Simulation summary

| Compound | Space group | Case | Theory | Remark | Result | experiment |
|---|---|---|---|---|---|---|
| Ta3Co | P4/mmm | - | HSE06 | - | E_f 0.13 eV per atom | - |
| Ba2CaSe3 | P-3m1 | - | SevenNet-l3i5 (machine-learned potential) | without LO-TO splitting | highest optical phonon frequency at Γ 189 1/cm | - |
| Al5PBi2Sb2 | R3m | +1.6% biaxial strain in the (0001) plane | LDA | - | mean atomic volume 28.7 Å³/atom | - |
| 1T-vanadium(IV) telluride | - | -4.5% equibiaxial strain in (0001), other strain components zero | HSE06+D3(BJ) | without LO-TO splitting | highest optical phonon frequency at Γ 298 1/cm | - |
| strontium sulphate | I4_1/amd | - | PET-OMAD-S (machine-learned potential) | - | VRH shear modulus G 20.68 GPa; Young's modulus (Voigt–Reuss–Hill average) 56.16 GPa; stiffness matrix element C11 121.1 GPa; stiffness matrix element C12 10.44 GPa; stiffness matrix element C13 41.77 GPa; stiffness matrix element C33 192.7 GPa | SrSO4 (celestite, Pnma): shear modulus 21.4 GPa (isotropic polycrystalline average) |
| In4SOTe4 | Imm2 | - | r2SCAN+D3(BJ) | doubtful | hole eff. mass (directional harmonic avg.) 0.273 m0 | - |
| LaCd2SnGe | I4mm | - | PBEsol | without LO-TO splitting | highest optical phonon frequency at Γ 184 1/cm | - |
| CsK2InCl6 | R3 | +1% (0001) biaxial strain | LAK | - | computed smallest direct gap 4.702 eV | - |
| W3Ti | Pm-3n | - | PBEsol+DMFT | - | computed VBM–CBM gap 0.00 eV | - |
| YCu5Sb | P4/mmm | on the lattice of YPd5Sb | v2-sregTM | - | computed VBM–CBM gap 0.00 eV | - |
| alpha-Zn2V2O7 | C2/c | +2% biaxial strain in the (001) plane | r²SCAN | - | maximum distance from O to its first-shell neighbors 1.776 Å; strain perpendicular to the (001) plane -1.677 % | - |
| Cr3Ge | Pm-3n | - | WC | - | N(E) within ~0.2 eV of E_F 0.767 states/eV per atom | - |
| Co2MoSi3 | P-4m2 | - | r²SCAN | - | softest optical mode frequency at q = 0 (negative if unstable) 210.3 1/cm | - |
| Cd2ZrO4 | Imma | - | SevenNet-0 (machine-learned potential) | - | bulk modulus 118 GPa | - |
| discandium carbide | P-3m1 | -1% (0001) biaxial strain | WC | - | N(E) within ~0.2 eV of E_F 0.876 states/eV per atom; mean Fermi speed 2.156 10⁵ m/s; strain-induced change in total energy 2.771 meV/atom; direction-averaged in-plane stress σ_ip (positive for tension) -2.657 GPa | - |
| SnGeSi | C2/m | -0.8% (100) biaxial strain | HSE06 | - | softest optical mode frequency at q = 0 (negative if unstable) 60.81 1/cm | - |